First-principles data

C_Si near the SiO2/4H-SiC polar-face interfaces (model 3), 1.7 Å into the amorphous SiO2 from interface 1, the Si face, (0001), of 4H-SiC against SiO2, at a site bonded to 4 O
functional: HSE06
remark: one site in one model
M_tot (spin) for charge state -1: 1 μ_B
C–O bond length, the shortest bond of the C atom, in charge state -1: 1.348 Å
IAO charge on the carbon atom (q = -1): 0.51 e
maximum Hirshfeld spin moment on a single atom (C), charge state -1: 0.56 μ_B

O-site N near the a-Al2O3/a-InGa3Zn2O8 interface, 2.5 Å into the amorphous InGa3Zn2O8 from interface 1, at a site bonded to 2 Ga + 2 Zn
functional: HSE06
remark: one site in one model
M_tot (spin) for charge state +3: 2 μ_B
N–O bond length, the shortest bond of the N atom, in charge state +3: 1.212 Å
IAO charge on the nitrogen atom (q = +3): -0.22 e
maximum Hirshfeld spin moment on a single atom (N), charge state +3: 0.91 μ_B

V_O with 2 N substituting for 2 adjacent O, near the amorphous HfO2/amorphous In2O3 interface, 5.4 Å into the amorphous HfO2 from interface 1
functional: HSE06
remark: one site in one model; involves a charge at which two N have bonded as N2 or its anion; the defect moves or rebonds away from this site
M_tot (spin) for charge state +5: 1 μ_B
maximum Hirshfeld spin moment on a single atom (N), charge state +5: 0.37 μ_B

oxygen vacancy with 2 incorporated fluorine atoms near the interface of monoclinic HfO2(001) on amorphous SiO2, 0.7 Å into the monoclinic HfO2 from interface 1
functional: HSE06
remark: one site in one model
M_tot (spin) for charge state +1: 1 μ_B
maximum Hirshfeld spin moment on a single atom (O), charge state +1: 0.83 μ_B

nitrogen dangling bond with two Si neighbours and one Ga neighbour plus an added F atom, near the interface of Si3N4 grown on the polar faces of GaN, 1.1 Å into the amorphous Si3N4 from interface 1, the Ga face, (0001), of GaN against Si3N4
functional: HSE06
remark: one site in one model; the defect moves or rebonds away from this site
M_tot (spin) for charge state 0: 0.00 μ_B
F–N bond length, the shortest bond of the F atom, in charge state 0: 1.435 Å
IAO charge on the fluorine atom (q = 0): -0.23 e